Calculated properties

orthorhombic NiPtFeMn (space group Pmmm) was studied in SCAN (remark: not the ground state; doubtful: it includes the strain energy of another functional's geometry), where its heat of formation equals -0.33 eV per atom. trigonal ordered In0.5Ga0.5Sb (space group P3m1) was studied in GGA-PBEsol (remark: doubtful: it includes the strain energy of another functional's geometry), where its heat of formation equals -0.06 eV per atom. A two-dimensional structure of ordered Sn0.5Ge0.5Se2 was studied in SCAN (remark: doubtful: it includes the strain energy of another functional's geometry), where its heat of formation equals -0.19 eV per atom. Within GGA-PBE, cubic WAgO3 (space group Pm-3m) is found to have a heat of formation of -1.46 eV per atom.